formula; case; theory; remark; result
the gas-phase reaction ZrF(OH)3 → Zr(OH)3 + F; -; PBE0-D3(BJ); -; "Zr-F distance to the leaving ligand in the reactant 1.917 Å; total Wiberg-Mayer bond order to the leaving ligand 0.78; relaxed force constant of the bond that breaks 363 N/m; Bader charge on the leaving ligand in the reactant -0.73 e; electronic dissociation energy to unrelaxed fragments 659 kJ/mol"
Ti dopant on the Al sublattice at the (11-20)-plane 180° domain wall in wurtzite AlN; armchair domain wall, defect charge +1, wall area per defect 107 Å², moving as a flat plane; r2SCAN on r2SCAN+rVV10 geometries; "not checked against measurements; uncorrected for its images' field, which can attract the wall"; "barrier for the wall to step through the defect (easier direction) 1.809 eV; barrier for the wall to step through the defect (harder direction) 1.809 eV; highest overall climb for the wall to pass the defect (easier direction) 2.128 eV; highest overall climb for the wall to pass the defect (harder direction) 2.129 eV"
CH3CH(CH2)CH3_ads → CH3C(CH2)CH3_ads + H_ads on aluminum-terminated Al3Ti(110); -; r2SCAN+rVV10//rev-vdW-DF2; the same calculation in rev-vdW-DF2 missed its lab check; activation barrier from the adsorbed reactant 1.04 eV
GaN; F_{i}-F_{i} pair, charge -1, spin 1/2, about Cs symmetry, nucleus: Ga with 4 N at 1.96 to 1.97 Å, 1.96 Å from the atom with the most spin; DD-PBE0 on HSE06 geometries; -; "quadrupole coupling eQVzz/h of ⁶⁹Ga 20.1 MHz; net spin on the atom (in its Voronoi cell) -0.005 electrons"
bare (110) face of molybdenum; "Mo(CO)6 adsorbed on a full inhibitor layer of butanoic acid (bound by nPrCOOH → C4H7O* + O* + ½ H2; 3.9 per nm²), less one molecule per cell,, lateral cell area: 1.54 nm²"; r2SCAN+rVV10; it binds more strongly between the inhibitors; "shortest distance from the molecule's C to the surface's Mo 2.11 Å; shortest distance from the molecule's O to the surface's Mo 2.07 Å; height of the precursor's Mo above the undisturbed layer's top heavy atom -1.9 Å; net Bader charge of the adsorbed molecule -1.48 e"
hydroxylated monoclinic HfO2(-111), with 2.3 terminal OH and 2.3 bridging OH per nm²; "C atom (in C11H13Hf; bonded to 3 H and Hf) of the adsorbed product of the step O-H* + HfCp2Me2 → O-Hf(C5H5)2Me* + CH4, coverage 0.76 per nm²"; r2SCAN+rVV10; the product may have lower forms; "shortest bond length C-H 1.09 Å; longest bond length C-H 1.10 Å; bond length C-Hf 2.27 Å; height above the adsorbate-free surface's top heavy atom 1.1 Å"
the gas-phase dissociative electron attachment e⁻ + Rh(OH)3 → Rh(OH)2⁻ + OH; -; B2GP-PLYP-D3(BJ)//ωB97X-D3(BJ); not checked against measurements; thermochemical threshold energy at 0 K 0.81 eV
initially bare Al(110), after adsorbing 13.3 H per nm²; 0.90 nm² cell; r2SCAN+rVV10; a rebuilt layer, which a real surface needn't reach; number of broken back bonds in the cell 10
second transition state in the aqueous cleavage of the Si-N bond of Si(NH2)3-NH2 (a cluster model of silicon nitride) by water (helped by H2PO4⁻); "3 further explicit waters, etchant at 1 mol/L, associative path; at this point: 2 H transfers"; ωB97M-V/SMD//B3LYP-D4; -; "Si-N Wiberg bond order (bond to the leaving group) 0.41; intrinsic atomic orbital charge on the central Si 1.73 e; intrinsic atomic orbital charge on the leaving N -0.76 e"
gas-phase reaction Sc(Me-amd)3 → ScH(Me-amd)2 + CH3NC(CH3)NCH2; Me-amd: N,N'-dimethylacetamidinate; r2SCAN-D4//PBE0-D3(BJ); not checked against measurements; reaction enthalpy at 298 K 322.9 kJ/mol
aqueous cleavage of the Si-Si bond of Si(SiH3)(CH3)(OH)-SiH3 (a cluster model of silicon with carbon) by HF2⁻; explicit solvation by 3 further H2O, 1 mol dm⁻³ etchant, by an associative mechanism; r2SCAN-D4/SMD//B3LYP-D4; this method missed its lab check; "Gibbs energy barrier at 25 °C (largest rise from the reactants or any minimum reached first) 66.4 kJ/mol; log10 of the Eyring rate per bond in s⁻¹ (25 °C, 1 mol/L of etchant) 1.2"
a-SiO2 slab with 4.1 surface OH per nm²; "bis(cyclopentadienyl)cobalt adsorbed on a full inhibitor layer of bis(dimethylamino)dimethylsilane (bound by SiMe2(NMe2)2 + H* → SiC4H12N* + C2H7N; 2.1 per nm²), lateral cell area: 1.45 nm²"; r2SCAN+rVV10; "one patch of a glass that a learned potential made; the slab has a lower form"; "shortest distance from the molecule's H to the surface's O 2.48 Å; height of the precursor's Co above the undisturbed layer's top heavy atom 1.0 Å; net Bader charge of the adsorbed molecule 0.01 e"
one tantalum atom on free-standing monolayer 1H-WSe2 with oxygen in place of one selenium of the upper face; saddle-point geometry for through-sheet diffusion; r2SCAN+rVV10; the highest hop lies on one face, not in the crossing; "height above the sheet's mid-plane -3.67 Å; Bader charge of Ta 0.56 e; Hirshfeld moment of Ta 3.63 μB; net spin moment 5 μB; shortest Ta-Se distance 2.55 Å; deformation energy of the sheet 0.09 eV"
the gas-phase dissociative electron attachment e⁻ + WOS2 → WS2 + O⁻; -; r2SCAN-D4//ωB97X-D3(BJ); "not checked against measurements; a ground state's spin is unsure"; thermochemical threshold energy at 0 K 5.15 eV
one Ru atom on free-standing monolayer 1H-MoS2 with O in place of one S of the upper face; where it lands from above; r2SCAN+rVV10; this method missed its lab check; height above the sheet's mid-plane 2.59 Å
gaseous Me2S2; name: dimethyl disulfide; r2SCAN-D4//ωB97X-D3(BJ); -; adiabatic ionization energy 7.78 eV